First-principles data

- RuTa₃O₈ (Cm), at 6 GPa: r²SCAN calculated band gap 0.00 eV